First-principles data

1. ScPTe (Pmmn): r2SCAN+rVV10 ωp 5.14 eV, square root of the mean-square Fermi velocity 8.19 ×10⁵ m/s, ρ0λ product 17.8 ×10⁻¹⁶ Ω m², lowest Drude plasma frequency 0.73 eV, maximum Drude plasma frequency 6.51 eV, ρ0λ along the best axis 9.60 ×10⁻¹⁶ Ω m²
2. FeIrO5 (P-1): HSE06 maximum absolute site-projected moment within Fe spheres 3.89 Bohr magnetons, maximum absolute site-projected moment within Ir spheres 0.48 Bohr magnetons, maximum absolute site-projected moment within O spheres 0.26 Bohr magnetons
3. ZrMn2Pt9 (P4/mmm): r2SCAN volume 15.4 Å^3/atom
4. Sc4CoPd2Zn (R-3m): r2SCAN E_f -0.61 eV atom⁻¹